DFT results

Calculations on Ba2MnO4F2·H2O (P-421m) with r2SCAN+U yield a formation enthalpy of -2.3 eV atom⁻¹.

Calculations on MgNiRhGa (F-43m) with r2SCAN meta-GGA yield a cell volume per atom of 13 Å3/atom.

With G₀W₀@r2SCAN, before the exciton, we obtain for lithium calcium germanate (I-42m) a calculated G0W0 band gap without excitonic effects of 7.33 eV.

With r2SCAN meta-GGA, we obtain for MgNi2Be (P4/mmm) a cell volume per atom of 11 Å3/atom.

With r2SCAN meta-GGA, we obtain for LuSnTaO6 (P21/c) a magnetization M of 0.0 μ_B/atom.

Calculations on Hf2Fe2SbTe (P-4m2) with GGA-PBE yield a cell volume per atom of 19 Å3/atom.

Calculations on cinnabar (mercury sulfide) (P3221) with HSE06 hybrid DFT yield a calculated band-gap energy of 2.4 eV. Measurements on HgS (P3221) find a band gap of 2.0 eV (α (cinnabar, hexagonal)).

With r2SCAN+rVV10, we obtain for TlAg2PS4 (I-42m) a calculated band-gap energy of 1.8 eV.

Calculations on Th3PaO8 (Pm-3m) with r2SCAN meta-GGA (remark: the magnetic order is undecided) yield a largest atom-resolved magnetic moment of 0.75 Bohr magnetons, a μ_0M_s of 0.07 T and a magnetic energy difference ΔE = E_other − EFM (lowest-energy other order) of 1 meV per magnetic atom.

With r2SCAN+U, we obtain for CrTiO3 (P-1) a ρ of 4.79 g/cm3 and a formation energy ΔEcp relative to the most competing phases of 22 meV atom⁻¹.

With r2SCAN meta-GGA, we obtain for NiBe9 (R-3m) a cell volume per atom of 8 Å3/atom.

Calculations on Ba2InBSe5 (Pmc21) with HSE06 hybrid DFT yield a calculated band-gap energy of 2.2 eV.

With r2SCAN meta-GGA, we obtain for NaMgZr2F11 (C2/m) a formation enthalpy of -3.9 eV atom⁻¹.

Calculations on Ba2PBr (R-3m) with a fit to the RPA's screening (on r2SCAN's bands) yield a reciprocal screening length of 1.16 Å⁻¹.

With r2SCAN meta-GGA, we obtain for V6RuSi (Pm-3) a magnetization M of 0.0 μ_B/atom.

With r2SCAN+rVV10, we obtain for CdPdCl6 (R-3) a magnetization M of 0.0 μ_B/atom.